Calculations on NO on hydroxyl-covered monoclinic HfO<sub>2</sub> (-111) with μ1-OH, bridging OH and H<sub>2</sub>O densities of 2.3, 2.3 and 2.3 nm⁻², respectively (molecular adsorption, coverage 0.76 nm⁻²) with RPBE-D3//r2SCAN+rVV10 (remark: not checked against measurements) yield an adsorption energy (negative if bound) of -0.33 eV.

With HSE06-D3(BJ)//r2SCAN+rVV10, we obtain for the etch step (*O)Si(CH3)3 + HF(g) + H2O(g) → *OH + H2O(g) + SiF(CH3)3(g) (HF breaking the last Si-O back bond, with H2O as the proton's relay) on α-cristobalite SiO<sub>2</sub>(101) surface with 2.4 trimethylsiloxy groups/nm² and 2.4 OH/nm² (cell area 1.63 nm²) (remark: not checked against measurements) a co-adsorption energy of both molecules before reaction (negative if bound) of -1.35 eV, a reaction energy (from the separated reactants to the separated products) of -0.29 eV, a reaction energy (from the separated reactants to the adsorbed products, before desorption) of -1.22 eV and a desorption energy of both gaseous products of 0.93 eV.